Calculated properties

bcc K(110)/cubic HfPdSn(110)
functional: r2SCAN+rVV10
shortest distance across: 3.12 Å
interface dipole: -1.92 eV

tetragonal ZnSiAs2(100) on tetragonal ZnGeP2(100), coincidence cell 3
functional: r2SCAN+rVV10 with dielectric-dependent hybrid r2SCAN band edges
remark: not checked against measurements
valence offset (film less substrate): 0.22 eV
conduction offset (film less substrate): 0.12 eV

FeB4 on AlGaN2(000-1)
functional: r2SCAN with HSE06 band edges
remark: this method failed its lab check
electron barrier: 1.58 eV
hole barrier: 2.61 eV

cubic ThN(100)/cubic Mg3NF3(100) interface
functional: r2SCAN+rVV10 with HSE06 band edges
remark: this method failed a lab check: a barrier's change between two metals on one substrate
electron barrier: 1.84 eV
hole barrier: 3.65 eV

F-43m CdS(110) on P-4m2 AlInAs2(112) [zincblende (110)], fit 2
functional: HSE
remark: not checked against measurements
valence offset (film less substrate): -1.30 eV
conduction offset (film less substrate): -0.60 eV

InAsP (31.25% P)–CdSSe (31.25% Se) heterointerface on a (110) InP substrate
functional: HSE06 + SOC
remark: this method failed a lab check: barrier for electrons
electron barrier from the first layer into the second: 0.021 eV

hexagonal NbAu2(10-10)/cubic SrMnO3(111)
functional: r2SCAN+rVV10
remark: this method failed a lab check: work of separation
work of separation: 3.58 J/m²

MoTeS/ZrSe2 van der Waals heterostructure
functional: r2SCAN+rVV10 with HSE06 band edges
remark: this method failed a lab check: barrier for holes
hole barrier from the lower sheet into the upper: 0.241 eV

Y5Si3/Si(001) interface, with Li segregated at the interface
functional: r2SCAN with HSE06 band edges
remark: this method failed its lab check
electron barrier: 0.26 eV
hole barrier: 0.86 eV

1L arsenene contacted by Pd(110)
functional: r2SCAN+rVV10 with HSE06 band edges
remark: the sheet didn't stay whole; this method failed a lab check: a barrier's change between two contacts, against spectra
electron barrier: 0.947 eV
hole barrier: 1.157 eV

InGaAs (75% In)–In0.25Al0.3125Ga0.4375Sb heterointerface on a (110) InAs substrate
functional: HSE06 + SOC
electron barrier from the first layer into the second: 1.179 eV
hole barrier from the first layer into the second: -0.573 eV
computed first layer's gap: 0.174 eV
computed second layer's gap: 0.780 eV

Ni(001)–wurtzite-structured AlN(11−20) interface
functional: r2SCAN+rVV10
spacing: 1.81 Å